Calculated properties

At the r²SCAN level, HfIn2 (space group Cmmm) shows a N(EF) with SOC of 0.33 per eV per atom.
At the r²SCAN level, Pt12In3Bi (space group No. 123) shows a mean atoms-in-molecules (AIM) basin volume for Pt of 17.4 Å³, a mean atoms-in-molecules (AIM) basin volume for In of 12.8 Å³ and a mean atoms-in-molecules (AIM) basin volume for Bi of 16.4 Å³.
According to r2SCAN with spin–orbit coupling, Li2Ti3O7 (space group P21/m) has a band gap Eg including spin-orbit coupling (r2SCAN) of 3.54 eV.
According to r2SCAN+rVV10, Na2PuBr6 (space group Pnnm) has a theoretical bandgap energy of 0.93 eV.
According to r2SCAN with spin–orbit coupling, TlAgPbF6 (space group P42nm) has a band gap Eg including spin-orbit coupling (r2SCAN) of 2.02 eV.
At the r²SCAN level, Y2Ni2Ag (space group No. 65) shows a ρλ product along the least favorable axis of 14.5 ×10⁻¹⁶ Ω m².
According to r²SCAN, B11 TiAu has a Re(ε) at 633 nm of 4.6 and an imaginary part of the dielectric constant at a wavelength of 633 nm of 26.
At the r2SCAN with spin–orbit coupling level, LiAgTe (space group No. 216) shows a ΔSO of 0.59 eV, a VB spin splitting of 0.00 meV and a conduction-electron spin splitting of 0.00 meV.
According to r2SCAN+rVV10, monoclinic K2TeCl6 has a ⟨q_Bader⟩(K) of 0.88 e, a ⟨q_Bader⟩(Te) of 1.82 e and a ⟨q_Bader⟩(Cl) of -0.60 e.
According to r²SCAN, Rh3PtSn (space group No. 2) has a DOS(EF) of 0.95 per eV per atom.
According to r²SCAN, YSc4Cu5 (space group No. 123) has an yttrium electric field gradient (Vzz) of -5.41 ×10²¹ V/m² and an Y quadrupolar asymmetry parameter ηQ of 0.00.
According to r2SCAN+U shifted to the HSE06 gap, NaMnCrF6 (space group No. 150) has a photon energy hν at the 1 per micron onset of direct absorption of 5.23 eV, a theoretical onset–gap separation (E_onset − E_gap) of 0.33 eV, a photon energy hν at the 10 per micron onset of direct absorption of 6.39 eV, an α_dir(589 nm) of 0.00 per μm and an ideal solar conversion efficiency of a 0.5 micron thick PV cell without phonon-assisted absorption of 0.0 %.